{"compound": "SiH", "space_group": "P3̄m1", "method": "TASK", "theoretical band gap [eV]": 2.72}
{"compound": "Zr2Ti2SiGe", "space_group": "Imma", "method": "HISS", "theoretical band gap [eV]": 0.00}
{"compound": "RhCo₂Fe", "space_group": "I4̄m2", "system": "4 GPa", "method": "rev-vdW-DF2", "magnetic moment [μB/atom]": 1.38}
{"compound": "AuS2Br", "space_group": "C2221", "method": "r2SCAN+D4", "remark": "without LO-TO splitting", "highest zone-center phonon [cm-1]": 640}